DFT results

Formula, System, Functional, Shortest bond from adsorbate C to surface Ge [Å], Largest change in C-C bond length on adsorption [Å], Largest change in C-F bond length on adsorption [Å]
"hexafluorobutadiene adsorbed on bare Ge(100), with buckled dimers (p(2×2))", "coverage 0.78 per nm², intact", r2SCAN+rVV10, 2.03, 0.168, 0.067